1. bare β-Ga2O3(010), Mo atom (bonded to 2 O and 2 Cl, and to 2 O of the surface) of intact adsorbed MoO2Cl2, coverage 0.73 per nm²: HSE06 ΔSCF on r2SCAN+rVV10 geometries (remark: its lab check passed, but had no case like this; the surface is metastable, as it has a lower form; its calibration, in a metal, may not carry over; at best metastable, as a reacted form is lower; less sure, as electrons probably drifted into a level that the hole pulls down; functionals disagree widely; less sure for a transition metal in a compound) EB(Mo 3d5/2) (adsorbate-free surface E_vac = 0, calibrated to one experimental line) 239.20 eV
2. amorphous SiO2 layer between (110)-oriented molybdenum electrodes with an additional 1.8 oxygen atoms per square nanometre, Mo atom (bonded to 1 C at 2.20 Å, 1 Si at 2.58 Å and 8 Mo at 2.58 to 3.19 Å; bonded to the added C; in the electrode's outer plane) at C on O's site (1.4 Å outside the electrode's outer plane) in a stack: r2SCAN ΔSCF (remark: atoms' shifts narrowly missed their lab check; one small model of the interface; the stack has a lower, rebuilt form) Mo 3d5/2 BE (vs. EF, calibrated to one measured line) 227.77 eV, Mo 3d BE shift vs. the mean BE inside the defect-free electrode -0.30 eV
3. uncovered (110) face of molybdenum, surface Mo atom (bonded to 10 Mo, and to I of the adsorbate; level with the adsorbate-free surface's top heavy atom; one of 8 alike) beside reacted TiI4 (split into I3Ti (on Mo) and I (on Mo)), adsorbed at an areal density of 0.89/nm²: PBEsol ΔSCF on r2SCAN+rVV10 geometries (remark: its lab check passed, but had no case like this; other products may be lower) Mo 3d5/2 binding energy (referenced to the Fermi level, calibrated to one measured line) 227.69 eV, XPS chemical shift of Mo 3d5/2 from the substrate component -0.21 eV
4. bare Pt(111), Mo atom (bonded to 2 O and 2 Cl, and to 2 Pt of the surface) of intact adsorbed MoO2Cl2, coverage 0.94 per nm²: PBEsol ΔSCF on r2SCAN+rVV10 geometries (remark: its lab check passed, but had no case like this; partly dissociated, with a bond stretched by over 18%; its calibration, in a metal, may not carry over; less sure for a transition metal in a compound) Mo 3d5/2 binding energy (referenced to the Fermi level, calibrated to one measured line) 229.57 eV